r²SCAN+rVV10 predicts that Rh(001) on top of Si-terminated W5Si3-type W5Si3(110) (remark: this method failed its lab check) has a work of separation of 4.89 J/m², a work of adhesion (at most twice the metal's surface energy) of 4.89 J/m² and a contact angle of 54 degrees.
r²SCAN+rVV10 gives B13C2(0001) on top of Sr3P2O8(0001) (remark: this method failed a lab check: work of separation) a work of separation of 1.46 J/m².
r²SCAN+rVV10 with HSE06 band edges gives SrZn2As2(0001) with a NiSb(10-11) overlayer (remark: this method failed a lab check: a barrier's change between two metals on one substrate) an electron barrier of 0.81 eV and a hole barrier of 0.28 eV.
r²SCAN+rVV10 predicts that P4/nmm PrOI(001) on P-3m1 BaMg2Bi2(0001) has a work of separation of 0.26 J/m², a shortest distance across of 3.17 Å and an interface dipole of -0.48 eV.
r²SCAN+rVV10 with HSE06 band edges predicts that W(110) on top of rock salt-type MgO(001) has an electron barrier of 3.25 eV.
r²SCAN gives Ag on GaAs(110) an interface energy of 0.90 J/m².
HSE06 + spin-orbit coupling gives the junction between AlSb and Ga0.875In0.125Sb (substrate: Ga0.875In0.125Sb(001)) an electron barrier from the first layer into the second of -0.644 eV, a hole barrier from the first layer into the second of -0.477 eV, a calculated first layer's gap of 1.537 eV and a calculated second layer's gap of 0.416 eV.
r²SCAN predicts that crystalline Pt3Ag on amorphous Al2O3 with 2 O/nm² between them (remark: a learned potential made the glass) has a work function of the parted electrode of 5.682 eV and a unrelaxed work of separation of 1.375 J/m².